First-principles data

Q: What does EAM (force field) give for a (001)-oriented surface of Pt$_{12}$W (Im$\bar{3}$) (t$_{film}$ = 3.7 Å)?
A: The E$_{surf}$ is 2.62 J/m2.

Task: estimate the DFT (PBEsol) result for a (010)-oriented surface of Cu$_{3}$ZrHf (Cmcm) (t$_{film}$ = 12.6 Å).
Answer: E$_{surf}$ 1.94 J/m2

Task: estimate the DFT (PBEsol) result for a (010)-oriented surface of AuLaSrSTe$_{2}$ (Cmcm) (t$_{film}$ = 21.6 Å).
Answer: E$_{surf}$ 0.62 J/m2

Task: estimate the hybrid DFT (HSE06) result for the (11-20) surface of PtCu2 (P-3m1) (6.7 Å film) (remark: doubtful: it includes the strain energy of another functional's geometry).
Answer: E$_{surf}$ 1.79 J/m2